[DFT-PBEsol] Th diffusion in bulk Ir (remark: the same calculation in r2SCAN missed its lab check): Th–V pair migration energy (Ir sites) = 2.65 eV